GGA-PBEsol run on monoclinic Ga2AsN (Cm, no. 8) finished: volume = 16.1 Å³ per atom
SevenNet-l3i5 (machine-learned potential) run on ZrTaC2 (P-3m1) finished: volume = 12.2 Å³ per atom
r²SCAN+rVV10 run on trigonal Hf3WSe5Te3 (P3m1, no. 156) finished: volume = 25.8 Å³ per atom
HSE run on orthorhombic La2AuSi (Pmmm, no. 47) finished: calculated band gap = 0.00 eV
Stillinger-Weber (force field) run on monoclinic Cd2Hg3SSeTe3 (Cm, no. 8) finished: transverse speed of sound in a polycrystal = 1.656 km/s, elastic Debye temperature = 176.5 K
MS2 run on WVS3Se (P3m1) (remark: doubtful: it includes the strain energy of another functional's geometry) finished: energy of formation = -0.81 eV per atom
revTPSS run on tetragonal V2CuSi (P4/mmm, no. 123) finished: density of states within about 0.2 eV of the Fermi level = 0.555 states/eV per atom
DFT-LDA run on monoclinic BaMg4O5 (C2/m, no. 12) (remark: doubtful) finished: mean electron mass = 0.38 electron masses
GGA-PBEsol run on rhombohedral WV2C2 (R-3m, no. 166) finished: volume = 10.5 Å³ per atom
HSE run on tetragonal PdNi4AlP (P4/mmm, no. 123) (remark: doubtful: it includes the strain energy of another functional's geometry) finished: energy of formation = -0.64 eV per atom
PET-MAD-S 1.6+D3(BJ) (machine-learned potential) run on monoclinic ordered GaAs0.2Sb0.8 (Cm, no. 8), lattice parameters set to In5AsSb4 values finished: lowest optical phonon at the zone centre (negative if imaginary) = 60.13 cm⁻¹
PET-OMat-S (machine-learned potential) run on hexagonal Ta4GaZnC2 (P-6m2, no. 187) finished: lowest optical phonon at the zone centre (negative if imaginary) = 52.62 cm⁻¹
BEEF-vdW run on monoclinic ordered GaSe0.75S0.25 (Cm, no. 8) finished: volume = 26.4 Å³ per atom
HSE12 run on cubic Nb3Rh (Pm-3n, no. 223) finished: density of states within about 0.4 eV of the Fermi level = 0.394 states/eV per atom
MACE-MPA-0 (machine-learned potential) run on rhombohedral Sr2PtCu (R3m, no. 160) finished: elastic constant C44 = 6.86 GPa, Poisson's ratio (Hill average) = 0.284, longitudinal speed of sound in a polycrystal = 2.569 km/s, transverse speed of sound in a polycrystal = 1.411 km/s, elastic Debye temperature = 146.8 K
GGA-PBEsol run on monoclinic RbAgI2O6 (Pm, no. 6) finished: mean distance from the Ag site to its 12 nearest neighbours = 3.107 Å
GGA-PBEsol run on orthorhombic Al3P2As (Imm2, no. 44), external pressure of 1 GPa finished: lowest optical phonon at the zone centre (negative if imaginary) = 104.1 cm⁻¹, mean lattice thermal conductivity at 300 K = 41.16 W/(m K), mean lattice thermal conductivity at 300 K with a single isotope of each element = 41.16 W/(m K)
SevenNet-0 (machine-learned potential) run on monoclinic Rb2GeSeTe (P2_1/m, no. 11) (remark: doubtful: it relaxed to a cell whose proportions differ from the given one's by over 8%; without LO-TO splitting) finished: top optical phonon = 253 cm⁻¹
GLLB-SC run on cubic TiPtSi (F-43m, no. 216), biaxial ε∥ = +3%, (110) plane finished: calculated smallest direct gap = 1.813 eV
GGA-PBEsol run on rhombohedral Sn2HfSiO6 (R3, no. 146) finished: calculated smallest direct gap = 3.133 eV
r²SCAN+rVV10 run on PdSiS3 (C2/m) finished: lattice constant a = 14.01 Å, lattice constant b = 3.403 Å, lattice constant c = 9.081 Å, density = 3.697 g/cm³, mean distance to the nearest neighbour = 2.179 Å, β of the conventional cell = 106.8 °
r²SCAN run on orthorhombic YMnRuGe2 (F222, no. 22) finished: net moment = 0.58 μB per atom
r²SCAN run on tetragonal MgNaAgSnS4 (I-4, no. 82) (remark: without LO-TO splitting) finished: top optical phonon = 349 cm⁻¹
r²SCAN run on tetragonal Ba2Lu2O5 (P4/mmm, no. 123), biaxial ε∥ = -3%, (001) plane finished: energy relative to the unstrained cell = 24.04 meV/atom, mean in-plane stress, positive in tension = -7.525 GPa